Computed values

Calculations on N on O's site next to interstitial H in HfSiO4 (I41/amd) (in its lowest form at each charge) with HSE06 (remark: not checked against measurements) yield a change in defect formation energy at -1.5% volumetric strain under hydrostatic deformation, charge state +2, Fermi level at the VBM of 101 meV, a change in defect formation energy at +1.5% volumetric strain under hydrostatic deformation, charge state +2, Fermi level at the VBM of -110 meV, a strain-induced shift in formation energy under -2% in-plane biaxial strain on (001), q = +2, E_F = E_VBM of 75 meV, a strain-induced shift in formation energy under +2% in-plane biaxial strain on (001), q = +2, E_F = E_VBM of -130 meV, an E_form(ε = -1%) − E_form(ε = 0), uniaxial σ ∥ [100], q = +2, E_F = E_V, lowest-energy orientation of -4 meV and an E_form(ε = +1%) − E_form(ε = 0), uniaxial σ ∥ [100], q = +2, E_F = E_V, lowest-energy orientation of -51 meV.

With HSE06, we obtain for the (Zn_Ga–Mn_Ga) defect complex in α-GaN (in its lowest form at each charge) (remark: not checked against measurements) a hydrostatic strain-induced shift in formation energy for charge state q = 0 at ΔV/V = -1.5% of 19 meV, a hydrostatic strain-induced shift in formation energy for charge state q = 0 at ΔV/V = +1.5% of -22 meV, an E_form(ε_biax = -2%) − E_form(ε_biax = 0), (001) plane, q = 0 of 98 meV, an E_form(ε_biax = +2%) − E_form(ε_biax = 0), (001) plane, q = 0 of -139 meV, a change in defect formation energy at -1% strain under uniaxial stress along [100] for charge state 0, most favorable orientation of -12 meV and a change in defect formation energy at +1% strain under uniaxial stress along [100] for charge state 0, most favorable orientation of -59 meV.

Calculations on B on Si's site next to a vacancy of O in Si2N2O (Cmc21) (in its lowest form at each charge) with HSE06 (remark: not checked against measurements) yield a change in defect formation energy at -1.5% volumetric strain under hydrostatic deformation, charge state -1, Fermi level at the VBM of -44 meV, a change in defect formation energy at +1.5% volumetric strain under hydrostatic deformation, charge state -1, Fermi level at the VBM of 48 meV, a strain-induced shift in formation energy under +2% in-plane biaxial strain on (001), q = -1, E_F = E_VBM of -33 meV, a ΔE_f (q = -1, E_F = E_VBM) at -1% strain under uniaxial stress along [100] of 33 meV and a ΔE_f (q = -1, E_F = E_VBM) at +1% strain under uniaxial stress along [100] of -58 meV.

With HSE06, we obtain for the (As_Si–Al_Si) defect complex in low quartz (SiO2) (in its lowest form at each charge) (remark: the pair may not be bound; not checked against measurements) a change in defect formation energy at -1.5% volumetric strain under hydrostatic deformation, charge state -2, Fermi level at the VBM of 79 meV, a change in defect formation energy at +1.5% volumetric strain under hydrostatic deformation, charge state -2, Fermi level at the VBM of -79 meV, a strain-induced shift in formation energy under -2% in-plane biaxial strain on (001), q = -2, E_F = E_VBM of 139 meV, a strain-induced shift in formation energy under +2% in-plane biaxial strain on (001), q = -2, E_F = E_VBM of -155 meV, an E_form(ε = -1%) − E_form(ε = 0), uniaxial σ ∥ [100], q = -2, E_F = E_V, lowest-energy orientation of 14 meV and an E_form(ε = +1%) − E_form(ε = 0), uniaxial σ ∥ [100], q = -2, E_F = E_V, lowest-energy orientation of -65 meV.

With HSE06, we obtain for C on Ge's site next to N on Ge's site in diamond-cubic Ge (Fd-3m) (in its lowest form at each charge) a hydrostatic strain-induced shift in formation energy for charge state q = 0 at ΔV/V = -1.5% of -258 meV, a hydrostatic strain-induced shift in formation energy for charge state q = 0 at ΔV/V = +1.5% of 243 meV, a formation energy relative to the unstrained crystal at -2% biaxial strain in the (001) plane, most stable orientation, defect charge 0 of -481 meV, a formation energy relative to the unstrained crystal at +2% biaxial strain in the (001) plane, most stable orientation, defect charge 0 of 394 meV, a change in defect formation energy at -1% strain under uniaxial stress along [110] for charge state 0, most favorable orientation of -197 meV and a change in defect formation energy at +1% strain under uniaxial stress along [110] for charge state 0, most favorable orientation of 14 meV.

Calculations on the v_Zn defect in zinc-blende ZnSe (in its lowest form at each charge) with HSE06 (remark: not checked against measurements) yield a hydrostatic strain-induced shift in formation energy for charge state q = 0 at ΔV/V = -1.5% of 0 meV, a hydrostatic strain-induced shift in formation energy for charge state q = 0 at ΔV/V = +1.5% of -16 meV, a formation energy relative to the unstrained crystal at -2% biaxial strain in the (001) plane, most stable orientation, defect charge 0 of -156 meV, a formation energy relative to the unstrained crystal at +2% biaxial strain in the (001) plane, most stable orientation, defect charge 0 of -99 meV, a change in defect formation energy at -1% strain under uniaxial stress along [110] for charge state 0, most favorable orientation of -60 meV and a change in defect formation energy at +1% strain under uniaxial stress along [110] for charge state 0, most favorable orientation of -23 meV.

Calculations on the (Y_Al–Sc_Al) defect complex in wurtzite AlN (P63mc) (in its lowest form at each charge) with HSE06 (remark: the pair may not be bound; not checked against measurements) yield a change in defect formation energy at -1.5% volumetric strain under hydrostatic deformation, charge state +1, Fermi level at the VBM of 380 meV, a change in defect formation energy at +1.5% volumetric strain under hydrostatic deformation, charge state +1, Fermi level at the VBM of -370 meV, a strain-induced shift in formation energy under -2% in-plane biaxial strain on (001), q = +1, E_F = E_VBM of 764 meV, an E_form(ε = -1%) − E_form(ε = 0), uniaxial σ ∥ [100], q = +1, E_F = E_V, lowest-energy orientation of 120 meV and an E_form(ε = +1%) − E_form(ε = 0), uniaxial σ ∥ [100], q = +1, E_F = E_V, lowest-energy orientation of -155 meV.